{"compound": "F⁻ production by DEA to gas-phase CF2ClCF2Cl with CF2ClCFCl as the neutral fragment", "system": "parent molecule: 1,2-dichlorotetrafluoroethane", "method": "r2SCAN-D4//ωB97X-D3(BJ)", "remark": "not checked against measurements", "thermochemical onset at 0 K [eV]": 1.48}